Computed values

When the (C_Si + Mg_Si) complex in 4H-carborundum (4H polytype, charge -2, C1 symmetry, local vibrational mode: the 4th highest of 4, mostly of atoms other than the defect's C, in a phonon gap) is calculated with r2SCAN meta-GGA (remark: its lab check passed, but had no case like this), the isotope shift of the harmonic wavenumber (¹³C in place of ¹²C at the defect's C) is -1.1 cm-1.
When I trapped at a vacancy of Ta in TaC (Fm-3m) (I next to 6 C) is calculated with r2SCAN meta-GGA, the vibrational energy ħω of I in the fixed host (lowest of three modes) is 22 meV, the vibrational energy ħω of I in the fixed host (middle of three modes) is 22 meV and the vibrational energy ħω of I in the fixed host (highest of three modes) is 22 meV.
When an N atom (bonded to 2 C and Hf; one of 2 alike) of intact adsorbed Hf(NMe2)4 on amorphous HfO2 with 6.7 F per nm² (coverage 0.84 per nm²) is calculated with r²SCAN on r²SCAN+rVV10 geometries (remark: one small patch, and a learned potential made the glass; the surface is metastable, as it has a lower form), the Bader charge of N (ground state) is -1.29 e, the Bader charge of N (with the core hole, counting its charge) is -1.19 e, the adsorbate's gain of Bader electrons with the core hole (which overstates the charge transfer) is 0.12 and the range of the initial-state N 1s shifts over the like atoms (highest less lowest) is 0.12 eV.
We ran rev-vdW-DF2//r²SCAN+rVV10 on the reaction O-H* + Ti(OEt)4 → O-Ti(OEt)3* + EtOH (first ligand exchange) on hydroxylated anatase TiO2(001), with 4.7 terminal OH per nm² (1.28 nm² cell) (remark: not checked against measurements; the path is probably at a poor site) and found that its reaction energy (from the separated reactants to the adsorbed products, before desorption) is -1.28 eV.
When an O atom (neighbours Ga at 1.84 Å (which has 4 O), Zn at 2.00 Å (4 O), Zn at 2.07 Å (3 O), Zn at 2.28 Å (4 O); 2.63 Å from the defect) at interstitial H (charge -1; as H on metal; nearest metals Zn at 1.7 Å, Zn at 1.7 Å, In at 3.2 Å, In at 3.2 Å and Zn at 3.5 Å) in amorphous InGaZnO_x (In/Ga/Zn molar ratio 2/1/2) is calculated with LAK ΔSCF on r²SCAN geometries (remark: not checked against measurements; a learned potential made the glass; usually not the lowest form at this charge; without the cell's charged background, about 0.2 eV higher per unit of positive charge), the core-level O 1s binding-energy shift (relative to its element's mean in the defect-free film) is -0.41 eV.
When F interstitial in a stack of monoclinic HfO2(010) between two TiN(001) electrodes with 7.5 more O per nm² (embedded 2.4 Å in the electrode at interface 1, 9.4×10¹³ cm⁻²) is calculated with LAK (remark: one site in one model; the defect moves or rebonds away from this site; includes a wider rearrangement of the stack; not checked against measurements), the formation energy at the electrode's Fermi level (against F2 molecules) is -1.12 eV.
When amorphous Ni50Zr50 with one Zr atom replaced by Ga (site-averaged) is calculated with r2SCAN meta-GGA (remark: not checked against measurements; a learned potential made the glass; only 2 sites gave a value), the substitution energy (against bulk Ga and bulk Zr) is -0.62 eV.
We ran HISS on a Si vacancy with added 3 H near the interface of SiO2 on the polar faces of 4H-SiC (interface 1 (SiO2 on the silicon face, (0001), of 4H-SiC), 0.7 Å into the 4H-SiC) (remark: one site in one model; not checked against measurements) and found that its binding energy (positive if bound) relative to 3 free H atoms (Fermi level at the CBM of 4H-SiC) is 10.94 eV.
When Mn_Ga in wurtzite gallium(III) nitride (charge +1, spin 3/2, about Cs symmetry, nucleus: Ga with 4 N at 1.93 to 1.95 Å, 3.23 Å from the atom with the most spin, mean of 2 alike) is calculated with DD-PBE0 on HSE06 geometries, the quadrupole coupling eQVzz/h of ⁶⁹Ga is 7.31 MHz and the net spin on the atom (in its Voronoi cell) is 0.014 electrons.
When Ru(EtCp)2 adsorbed on bare β-Mo2N(001) (0.69 intact molecules per nm²) is calculated with rev-vdW-DF2 (remark: the same calculation in r2SCAN+rVV10 missed its lab check; partly dissociated, with a bond stretched by over 18%; the surface is metastable, as it has a lower form), the adsorption energy (negative if bound) is -2.56 eV.
We ran r2SCAN meta-GGA on a Ga atom (bonded to 5 O; 2.74 Å from the defect) at interstitial H (charge +1; as a hydroxyl; nearest metals In at 2.5 Å, In at 2.7 Å, Ga at 2.7 Å, In at 2.7 Å and In at 2.9 Å) in amorphous indium gallium oxide with an atomic In:Ga ratio of 2:1 (remark: such values missed their lab check; a learned potential made the glass) and found that its quadrupole coupling C_Q of ⁷¹Ga is -11.4 MHz and its field-gradient asymmetry η is 0.30.
We ran HSE06 on r²SCAN+rVV10 geometries on ZrO2 in the tetragonal P42/nmc structure with Al replacing 12.5% of the cations, charge-balanced by vacancies on 3.12% of the O sites (epitaxially strained to the (111) plane of the polar phase at +2% biaxial strain, in its own lowest-energy orientation, single Zr28Al4O62 SQS) (remark: not checked against measurements; the tetragonal cell is distorted, and is tetragonal only on average) and found that its theoretical band gap (counting any defect levels) is 5.41 eV.
We ran r²SCAN+rVV10 on CO on fluorinated MgO(111) carrying 13.1 bridge-bonded F per nm² (1.09 intact molecules per nm²) and found that its shortest nonbonded distance from adsorbate C to surface Mg is 3.79 Å and its largest change in C-O bond length on adsorption is 0.000 Å.
When one triplet O2 molecule in GeS2 (amorphous) (lowest-energy site in one cell, centered 2.77 Å from the nearest atom of the pristine glass, shortest contact O–S 3.29 Å) is calculated with rev-vdW-DF2 on r²SCAN+rVV10 geometries (remark: not checked against measurements; a learned potential made the glass; the search can miss sites where the gas takes an electron or reacts), the solution energy (from the free gas, negative if bound) is -0.22 eV.
When the (Cl_O + O_i) complex in monoclinic zirconium oxide (P2_1/c, #14) (charge -2, spin 1/2, on the O site with 3 Zr at a mean 2.09 Å, about C1 symmetry, nucleus: Zr with 6 O at 2.11 to 2.28 Å and 1 Cl at 2.48 Å, with the most spin) is calculated with DD-PBE0 on HSE06 geometries (remark: not checked against measurements), the quadrupole coupling eQVzz/h of ⁹¹Zr is -27.4 MHz.
We ran RPBE on interstitial F at the metastable form of the coincidence interface of RuAl(110) with O-terminated α-quartz SiO2(0001) (one solute atom per 1.26 nm², matched at 10:6 surface cells, rotated by 0°, SiO2 strained by 1.1% and -1%) (remark: the same calculation in r2SCAN missed its lab check; an idealized interface, with no sites tried inside the SiO2; the partner has distorted; the clean interface may be only metastable; the host has moments that may be an artifact; the interface was relaxed in a higher electronic state; the fracture surfaces are metastable; the conductor would break within itself first; the bare oxygen-rich face may have a lower form) and found that its Rice-Wang change in the work of separation per solute atom (negative if embrittling) (solute on the RuAl fracture surface) is -1.09 eV.
We ran r²SCAN molecular dynamics on the recoil ejection of Mo from the surface of pristine Mo(110) after an uptake of 4.8 N atoms nm⁻² (Mo kicked along the outward surface normal with 10.45 eV, bonded by 10 Mo-Mo and 2 Mo-N bonds, 0.94 Å beneath the topmost atom, 0.84 nm² supercell, T = 0 K, single trajectory) and found that its rise of the Mo (at 109.38 fs) is 3.54 Å, its rise of the Mo (at 140.26 fs) is 4.02 Å, its rise of the Mo (at 182.36 fs) is 4.50 Å and its rise of the Mo (at 241.31 fs) is 5.01 Å.
We ran DD-r²SCAN on the (S_Si + S_Si) complex in diamond cubic elemental silicon (Fd-3m, #227) (ground-state structure at each charge state q) and found that its lowest principal value of the elastic dipole (positive if it expands the crystal) (charge +1, Fermi level at the valence band top) is -4.6 eV, its middle principal value of the elastic dipole (positive if it expands the crystal) (charge +1, Fermi level at the valence band top) is -4.6 eV and its highest principal value of the elastic dipole (positive if it expands the crystal) (charge +1, Fermi level at the valence band top) is 8.9 eV.
When the intermediate in the aqueous oxidation of Zn(OH)(H2O)2-TeH (a cluster model of ZnTe) by H2O2 at the Zn-Te bond (3 further explicit waters, etchant at 1 mol/L, multistep oxidation; at this point: with the bond whole and a new group other than water on the metal) is calculated with ωB97M-V/SMD//B3LYP-D4, the Zn-Te Wiberg bond order (bond to the leaving group) is 0.44, the intrinsic atomic orbital charge on the central Zn is 1.42 e and the intrinsic atomic orbital charge on the leaving Te is -0.63 e.
When an O atom (bonded to 2 Ga and 1 Zn; 3.22 Å from the defect) at an O vacancy (charge 0; the missing O was bonded to 2 Ga and 2 Zn; nearest metals Ga at 1.2 Å, Ga at 1.6 Å, Zn at 2.4 Å, Zn at 2.4 Å and Zn at 3.4 Å) in amorphous Ga-Zn oxide (Ga:Zn = 1:1) is calculated with LAK on r²SCAN geometries (remark: such values missed their lab check; a learned potential made the glass), the quadrupole coupling C_Q of ¹⁷O is 5.07 MHz.
We ran r²SCAN+rVV10//rev-vdW-DF2 on the H-elimination step cyclo[CCCHCHCHCH]* → cyclo[CCCCHCHCH]* + H* on a Ti5Si3(0001) slab with Si/Ti termination (remark: not checked against measurements; run without spin, with rev-vdW-DF2's change with spin added; the program warned about an electronic state) and found that its reaction energy (each species adsorbed separately) is -0.86 eV.
We ran transition-state theory on RPBE with r²SCAN+rVV10's prefactor on an adsorbed Mg monomer at a type-B step (triangular microfacet) on Al(111) (remark: the same calculation in r2SCAN+rVV10 missed its lab check on barriers; the prefactor is assumed, and may be tenfold off; only a scale, as the barrier is under 3 kT) and found that its rate per path of descending the step by exchange (25 °C) is 5.4e+11 s⁻¹, its rate per path of descending the step by exchange (100 °C) is 7.5e+11 s⁻¹, its rate per path of descending the step by exchange (250 °C) is 1.1e+12 s⁻¹ and its rate per path of descending the step by exchange (400 °C) is 1.3e+12 s⁻¹.
When the reaction H2Se(g) → SeH* + H* (dissociative adsorption; SeH goes to the Al atom and H to the As atom) at two bonded surface atoms (bare Al and bare As) on clean AlAs(110) (1.36 nm² cell) is calculated with r²SCAN+rVV10, the length of the new Se-Al bond in the product is 2.34 Å and the length of the new H-As bond in the product is 1.51 Å.
We ran r²SCAN on r²SCAN+rVV10 geometries on an N atom (in C16H40N4Ta, which has no bond to the surface; bonded to H, 2 C and Ta) of reacted Ta(NtBu)(NEt2)3 (turned into C16H40N4Ta (with H from the slab, with no bond to the surface)) on Ru(0001) with 1 ML of H in fcc sites (at a coverage of 0.63/nm²) (remark: other products may be lower; the hole is probably overscreened in this small cell) and found that its Bader charge of N (with the core hole, counting its charge) is -1.24 e and its adsorbate's gain of Bader electrons with the core hole (which overstates the charge transfer) is 0.34.
We ran DD-PBE0 on a-In-Mg-O (In:Mg = 5:1) containing an H_i defect (EF at CBM, ½H2 as reference state, 145-atom structure no. 5) (remark: a learned potential made the glass; not checked against measurements) and found that its formation energy at the most stable site (charge +1) is -1.14 eV, its formation energy at the most stable site (charge -1, counting only the hydride at -1) is 0.77 eV and its formation energy at the most stable site (charge -1, as a hydroxyl beside two trapped electrons) is 0.34 eV.
When amorphous Ru46W28N26 with one Ru atom replaced by Ti (site-averaged) is calculated with RPBE on r²SCAN geometries (remark: not checked against measurements; a learned potential made the glass; other atoms move most in some hops; some hops don't start from their lowest state; some hops differ from the host atom's; only 2 sites gave a value; sites were chosen for an easy hop of the host's atom), the activation energy of the vacancy hop relative to Ru's own (barrier difference less binding) is -0.99 eV.
We ran G0W0@ωB97X-D3(BJ)//ωB97X-D3(BJ) on gaseous GeH3(iBu) (name: isobutylgermane) and found that its binding energy of occupied level 1 (counted from the highest, with levels of like energy grouped) is 10.6 eV, its binding energy of occupied level 2 (counted from the highest, with levels of like energy grouped) is 11.7 eV, its binding energy of occupied level 3 (counted from the highest, with levels of like energy grouped) is 12.0 eV, its binding energy of occupied level 4 (counted from the highest, with levels of like energy grouped) is 12.3 eV, its binding energy of occupied level 5 (counted from the highest, with levels of like energy grouped) is 12.7 eV and its binding energy of occupied level 6 (counted from the highest, with levels of like energy grouped) is 13.8 eV.
We ran rev-vdW-DF2 on the reaction dmap* → CH3CHCH2N(CH3)CH3* + O* on Al/Cu-terminated θ-CuAl2(101) (dmap: 1-dimethylamino-2-propoxide) (remark: the barrier may be too low, as DFT didn't follow the whole path) and found that its C-O distance in the transition state (breaking bond) is 2.32 Å, its magnitude of the transition state's imaginary frequency (rigid slab) is 57 cm-1, its net Bader charge on the adsorbate in the transition state is -1.53 e and its zero-point correction to the forward barrier is -0.16 eV.
When diffusion of interstitial iodine in TaN (tantalum mononitride) (P-62m, #189) (kick-out ground state (I substituting for N, the N ejected), highest-energy transition state for diffusion along [001], 6 Ta and 8 N neighbours of I, Ta atoms pushed off their sites) is calculated with r2SCAN meta-GGA, the vibrational energy ħω of I in the fixed host (lowest of three modes) is 19 meV, the vibrational energy ħω of I in the fixed host (middle of three modes) is 29 meV and the vibrational energy ħω of I in the fixed host (highest of three modes) is 33 meV.
When manganese on the indium sublattice at the In-core Lomer dislocation in InP (indium(III) phosphide) (F-43m, #216) (Burgers vector 1/2⟨110⟩, line along ⟨110⟩, glide plane (001), core structure: 5/7 ring, one defect per 16.7 Å of line) is calculated with r2SCAN meta-GGA (remark: the crystal between the cell's cores is strongly sheared), the distance from Mn to its nearest atom (at the core, charge -1) is 2.43 Å, the Löwdin charge of Mn (at the core, charge -1) is 1.09 e, the Hirshfeld moment of Mn (at the core, charge -1) is 4.37 μB, the distance of its best site from the core's centre (charge -1) is 9.5 Å and the excess Voronoi volume of its best site in the clean core (charge -1) is 0.7 %.
When a SiCl3 adsorbate on Si-terminated Mo3Si(110) bearing 14.8 F atoms nm⁻² (1.35 nm² of surface per periodic cell) is calculated with rev-vdW-DF2 (remark: this method missed its lab check on clean surfaces; the surface itself rearranges; the layer rearranges into a higher form than its reference, and a lower one may exist; the layer has a lower arrangement that the search missed; may include a further rebuilding of the surface), the formation energy (against HCl(g), SiH4(g) and H2(g)) is -2.50 eV and the change in adsorption energy from the clean surface (positive if weaker) is 1.23 eV.
We ran HSE06 hybrid DFT on the (B_Al + V_N) complex in 2H-aluminium nitride (total magnetic moment 0 μB for q = +3 and 1 μB for q = +2) (remark: such values missed their lab check) and found that its emission width at 0 K (electron capture at charge +3) is 0.55 eV.